ScVFe2 (Fm-3m), (311) surface
functional: DFT-r2SCAN
E_surf: 1.6 J/m^2

titanium dioxide-OI, (0 0 1) facet
functional: DFT-r2SCAN
E_surf: 1.2 J/m^2
experimental value: TiO2 (brookite, Pbca): mean surface energy 1 J/m² (calorimetry)

orthorhombic Sc₂Ru₃Ga (Cmmm), (1 1 1) facet
functional: DFT-r2SCAN
E_surf: 1.9 J/m^2

tetragonal V₃W₂Re₂Os₂Al (I4/mmm), (1 0 5) facet
functional: DFT-r2SCAN
E_surf: 3.6 J/m^2

monoclinic NaMg₂GaTe₄ (C2/m), (1 1 1̄) facet
functional: r2SCAN+rVV10
E_surf: 0.3 J/m^2

orthorhombic manganese disilicide (MnSi₂) (Cmce), (1 0 1) facet
functional: DFT-r2SCAN
E_surf: 1.7 J/m^2

cubic Li₂ZnF₄ (Fd3̄m), (1 1 0) facet
functional: DFT-r2SCAN
E_surf: 0.7 J/m^2

orthorhombic Na₂AgAs (Cmcm), (3 1 0) facet
functional: r2SCAN+rVV10
E_surf: 0.7 J/m^2

trigonal Sc₄Al₂N₃ (P3̄m1), (0001) facet
functional: DFT-r2SCAN
E_surf: 1.1 J/m^2

rhombohedral Cs₂AuH₂ (R3̄m), (011̄8) facet
functional: r2SCAN+rVV10
E_surf: 0.1 J/m^2

rhombohedral ordered Mg₀.₅Cd₀.₅S (R3̄m), (112̄6) facet
functional: r2SCAN+rVV10
E_surf: 0.8 J/m^2

trigonal MgPt₂ (P3̄m1), (0001) facet
functional: r2SCAN+rVV10
E_surf: 1.2 J/m^2